Simulation summary

Formula	Space group	System	Theory	Remark	Result
half-Heusler HfNiSn	F-43m, No. 216	gap: HSE06, wavelength: 365, period: 100, width: 30, height: 150	an index that was given by hand	a lower bound, with an index that was given by hand	wire-grid polarisation extinction ratio for 365 nm light 67.6 dB
tetragonal Ta2Os3IrZn2	P4/mmm, No. 123	-	Meep, on r²SCAN	-	wire-grid polarisation extinction ratio for 365 nm light 45.0 dB; WGP transmittance at 365 nm 61 %
tetragonal ErRu2Si2	I4/mmm, No. 139	-	Meep, on r²SCAN	-	wire-grid polarisation extinction ratio for 365 nm light 22.1 dB; WGP transmittance at 365 nm 66 %
rhombohedral InGa3BiSb3	R3m, No. 160	-	Meep, on r²SCAN	-	wire-grid polarisation extinction ratio for 365 nm light 57.9 dB; WGP transmittance at 365 nm 58 %
triclinic Ni3GaO7	P-1, No. 2	gap: own, wavelength: 365, period: 100, width: 30, height: 150	Meep, on r²SCAN	-	wire-grid polarisation extinction ratio for 365 nm light 20.8 dB; WGP transmittance at 365 nm 66 %
hexagonal Re4CN	P-6m2, No. 187	-	Meep, on r²SCAN	-	wire-grid polarisation extinction ratio for 365 nm light 55.2 dB; WGP transmittance at 365 nm 56 %
CuNi3O7	P-1	-	Meep, on r²SCAN with the gap of HSE06	-	wire-grid polarisation extinction ratio for 365 nm light 29.7 dB; WGP transmittance at 365 nm 62 %
DySb2AsSe5S	P21/m	-	Meep, on r²SCAN with the gap of HSE06	-	wire-grid polarisation extinction ratio for 365 nm light 54.2 dB; WGP transmittance at 365 nm 59 %
orthorhombic Sc3PtAu2Si2Sb	Imm2, No. 44	-	Meep, on r²SCAN with the gap of HSE06	-	wire-grid polarisation extinction ratio for 365 nm light 39.9 dB; WGP transmittance at 365 nm 63 %
cubic Ca6Pb2ON	Fm-3m, No. 225	gap: HSE06, wavelength: 365, period: 100, width: 30, height: 150	Meep, on r²SCAN	-	wire-grid polarisation extinction ratio for 365 nm light 22.7 dB; WGP transmittance at 365 nm 69 %
tetragonal Sr2Nb5O9	P4/mmm, No. 123	-	Meep, on r²SCAN	-	wire-grid polarisation extinction ratio for 365 nm light 12.5 dB; WGP transmittance at 365 nm 65 %
Bi2SnS4	Pnma	-	Meep, on r²SCAN with the gap of HSE06	-	wire-grid polarisation extinction ratio for 365 nm light 55.4 dB; WGP transmittance at 365 nm 57 %
hexagonal Mo2Re2CN	P-6m2, No. 187	-	Meep, on r²SCAN	-	wire-grid polarisation extinction ratio for 365 nm light 50.9 dB; WGP transmittance at 365 nm 57 %
wurtzite InN	P6_3mc, No. 186	-	Meep, on r²SCAN with the gap of HSE06	-	wire-grid polarisation extinction ratio for 365 nm light 6.0 dB; WGP transmittance at 365 nm 83 %
tetragonal W2AlSi3	P4mm, No. 99	-	Meep, on r²SCAN	-	wire-grid polarisation extinction ratio for 365 nm light 36.8 dB; WGP transmittance at 365 nm 58 %
triclinic Li6Cd5SnSb4	P1, No. 1	-	Meep, on r²SCAN+rVV10 with the gap of HSE06	-	wire-grid polarisation extinction ratio for 365 nm light 63.5 dB; WGP transmittance at 365 nm 58 %
C40 NbSi2	P6_222, No. 180	-	Meep, on r²SCAN	-	wire-grid polarisation extinction ratio for 365 nm light 57.5 dB; WGP transmittance at 365 nm 58 %
rhombohedral Hf2Zr2Os2PdPtSb4	R3m, No. 160	-	Meep, on r²SCAN with the gap of HSE06	-	wire-grid polarisation extinction ratio for 365 nm light 54.9 dB; WGP transmittance at 365 nm 58 %
BiAsO	P21/m	-	Meep, on r²SCAN	-	wire-grid polarisation extinction ratio for 365 nm light 35.9 dB; WGP transmittance at 365 nm 64 %
trigonal LiAgPbTe2	P3m1, No. 156	gap: HSE06, wavelength: 365, period: 100, width: 30, height: 150	Meep, on r²SCAN with the gap of HSE06	-	wire-grid polarisation extinction ratio for 365 nm light 44.3 dB; WGP transmittance at 365 nm 62 %
tetragonal CdGa2SnSb4	I-4, No. 82	-	Meep, on r²SCAN+rVV10	-	wire-grid polarisation extinction ratio for 365 nm light 48.3 dB; WGP transmittance at 365 nm 60 %
tetragonal Ta2N	P4_2/mnm, No. 136	-	Meep, on r²SCAN	-	wire-grid polarisation extinction ratio for 365 nm light 31.5 dB; WGP transmittance at 365 nm 66 %
tetragonal Ta2OsIr3Zn2	P4_2/nnm, No. 134	-	Meep, on r²SCAN	-	wire-grid polarisation extinction ratio for 365 nm light 45.2 dB; WGP transmittance at 365 nm 61 %
rhombohedral NaPb2LaSnSe5	R3m, No. 160	-	Meep, on r²SCAN with the gap of HSE06	-	wire-grid polarisation extinction ratio for 365 nm light 59.8 dB; WGP transmittance at 365 nm 58 %